Ba3AsN (P63/mmc) by HSE06 => calculated least direct gap 1.46 eV
Ca2SnC6O6N6 (R-3) by r2SCANh => calculated least direct gap 4.02 eV, calculated band gap with spin-orbit coupling 3.99 eV, density 3.11 g/cm³, energy above competing phases 120 meV/atom
Cu4Se3 (R-3m), (0001) surface by r2SCAN+rVV10 => work function 5.5 eV
LiMgGeSi2N5 (P21), (20-1) surface by r2SCAN => surface energy 1.6 J/m2
Fe2VSe3 (P21/m) by r2SCAN+rVV10 => largest atomic moment 3.05 μB, magnetisation 0.00 T
(02-21)-oriented Sr6ScAl(BO3)6 surface (R-3) by r2SCAN => surface energy 1.1 J/m2
(100)-oriented double perovskite tricalcium tungstate surface by r2SCAN+U => surface energy 1.2 J/m2
Cs2PtSe16 (P-4b2) by HSE06 => calculated band gap 1.7 eV
TaNbN2 (P-6m2) by G0W0 from r2SCAN => lifetime of electrons at 2 eV by G0W0 24.0 fs, inelastic mean free path of electrons at 2 eV by G0W0 14.8 nm, inelastic mean free path of electrons at 5 eV by G0W0 1.5 nm, lifetime of holes at 2 eV by G0W0 14.6 fs, inelastic mean free path of holes at 2 eV by G0W0 7.0 nm
VFe6Co (I4/mmm) by phonons alone in PBEsol, with the spins held in order, at 300 K => phonon-limited resistivity at 300 K 15.83 μΩ cm, phonon-limited mean free path of electrons at 300 K 11.2 nm
Ti6Os5Cd (P4/mmm) by r2SCAN => bulk modulus 209 GPa
Cu6AlSi (Pmm2) by phonons alone in PBEsol, at 300 K => mean free path of electrons at 300 K 15.7 nm